{"formula": "FeMn₂CSn", "sg": "P4/mmm", "case": "under 8 GPa", "xc": "PBE", "relative change in volume ΔV/V_0 [%]": -3.826}